Computed values

compound	case	functional	remark	⁷¹Ga QCC (C_Q) [MHz]
amorphous In-Ga-Zn oxide (In:Ga:Zn = 1:4:1)	Ga atom (bonded to 5 O; 3.47 Å from the defect) at an O vacancy holding one H (charge -1; as H on metal; the missing O was bonded to 3 Ga and 1 Zn; nearest metals Ga at 1.5 Å, Ga at 1.8 Å, Zn at 2.2 Å, Ga at 2.4 Å and Zn at 3.4 Å)	HSE06 on r2SCAN geometries	such values missed their lab check; a learned potential made the glass; it may ionize in a larger cell; metals trap two of the electrons, and in HSE06 such forms are almost never as stable as charge +1	-15.4
amorphous ternary oxide containing gallium and zinc in a mole ratio of 5 to 1	Ga atom (bonded to 4 O at 1.81 to 1.88 Å), undefected host, quenched structure no. 8	r2SCAN with semicore states	such values missed their lab check; a learned potential made the glass; the sign means little, as η is near 1	10.7
amorphous ternary oxide containing gallium and zinc in a mole ratio of 2 to 1	Ga atom (bonded to 4 O at 1.85 to 1.91 Å), undefected host, quenched structure no. 7	LAK on r2SCAN geometries	such values missed their lab check; a learned potential made the glass	-13.4
amorphous ternary oxide containing indium and gallium in a mole ratio of 1 to 5	Ga atom (bonded to 4 O at 1.81 to 1.84 Å), undefected host, quenched structure no. 5	r2SCAN with semicore states	such values missed their lab check; a learned potential made the glass	11.4